Within GGA-PBE, cubic Cl6 Pd1 Tl2 in Fm3̄m is found to have a total magnetic moment per atom of 0.00 μB/atom.
orthorhombic B1 C1 Mo2 in Cmcm was studied in GGA-PBE, where its total magnetic moment per atom equals 0.00 μB/atom.
hexagonal Cl1 Gd1 Mn1 in P6₃/mmc was studied in GGA-PBE, where its total magnetic moment per atom equals 2.29 μB/atom.
Within HSE, rhombohedral Ag1 Bi1 Se1 Te1 in R3m is found to have a total magnetic moment per atom of 0.00 μB/atom.